rVV10 gives C18H10F3NO6S4 (P-1, no. 2) (P = 2 GPa) (remark: without LO-TO splitting) a highest Γ-point phonon frequency of 3156 1/cm.